First-principles data

Task: estimate the r2SCAN+D3(BJ)-ATM result for Ba2CdTeO6 [#148].
Answer: volume per atom 15 Å3/atom

Task: estimate the MACE-MPA-0 (machine-learned potential) result for TiCrNiAl [#216].
Answer: volume per atom 13 Å3/atom

Q: What does r2SCAN+SOC give for SrHgSn [#186]?
A: The volume per atom is 29 Å3/atom.

Q: What does r²SCAN give for Y2ZrN3 [#164]?
A: The volume per atom is 14 Å3/atom.